Computed values

Crystal; Case; Functional; Association energy ((C_N–v_N)^{+3} formed from C_N^{0} + v_N^{+3}, positive if bound) [eV]; Association energy ((C_N–v_N)^{+2} formed from C_N^{0} + v_N^{+2}, positive if bound) [eV]; Association energy ((C_N–v_N)^{+1} formed from C_N^{0} + v_N^{+1}, positive if bound) [eV]; Association energy ((C_N–v_N)^{0} formed from C_N^{-1} + v_N^{+1}, positive if bound) [eV]; Association energy ((C_N–v_N)^{-1} formed from C_N^{-1} + v_N^{0}, positive if bound) [eV]; Association energy ((C_N–v_N)^{-2} formed from C_N^{-1} + v_N^{-1}, positive if bound) [eV]
wurtzite aluminum nitride; vacancy-C pair (v_N–C_N); DFT (r2SCAN); 0.42; 0.92; 0.56; 0.78; 0.33; -0.10